{"formula": "Na₂HgZnBr₆", "sg": "R32", "xc": "r2SCAN+rVV10", "energy above hull [meV/atom]": 53, "cohesive energy [eV/atom]": 2.49, "density [g/cm³]": 4.42, "formation energy with spin-orbit coupling [eV/atom]": -1.132}